Calculated properties

| compound | symmetry | system | method | remark | result |
|---|---|---|---|---|---|
| AsCuOPd | P4/nmm, tetragonal | - | r2SCAN | - | largest phonon frequency in the Brillouin zone 525 cm-1; phonon band centre 206 cm-1; equivalent Debye temperature for the first phonon frequency moment 396 K; widest gap in the phonon density of states 0 cm-1; vibrational zero-point energy 38.4 meV atom⁻¹; specific heat at constant volume at 298 K 0.345 J/(g K) |
| MoS4W | P-3m1, trigonal | hole-type charge carriers | r2SCAN with spin–orbit coupling | The undoped crystal's own electrons and holes change the coefficient by 10 μV/K or more up to 10¹⁸ per cm³ at 900 K, and the second set's often at heavier doping and lower temperature too. Those values hang on the gap, and on giving electrons and holes the same relaxation time. r2SCAN usually makes a gap too narrow. HSE06 gives these bands a gap of 1.33 eV | Seebeck coefficient at 600 K and a carrier concentration of 1e+18 cm⁻³ 533 μV K⁻¹; Seebeck coefficient at 600 K and a carrier concentration of 1e+19 cm⁻³ 336 μV K⁻¹; Seebeck coefficient at 600 K and a carrier concentration of 1e+20 cm⁻³ 154 μV K⁻¹; Seebeck coefficient at 600 K and a carrier concentration of 1e+21 cm⁻³ 62 μV K⁻¹ |